At the r2SCAN meta-GGA level, a Zn atom (bonded to 4 O; to 5 O without the defect; 3.44 Å from the defect) at interstitial H (charge -1; as a hydroxyl; nearest metals Zn at 2.4 Å, Zn at 2.4 Å, In at 2.6 Å, In at 2.7 Å and Zn at 2.7 Å) in a-In-Zn-O (cation ratio In:Zn = 1:2) (remark: not checked against measurements; a learned potential made the glass; it may ionize in a larger cell; metals trap two of the electrons, and in HSE06 such forms are almost never as stable as charge +1; includes a lasting rearrangement of the glass; without the cell's charged background, about 0.2 eV higher per unit of positive charge; with the core hole its sign may differ) shows an initial-state zinc 1s core-electron binding energy minus its mean value in the film without defects of -0.04 eV and an initial-state Zn 1s core-level binding energy shift relative to the same atom in the defect-free structure of -0.20 eV.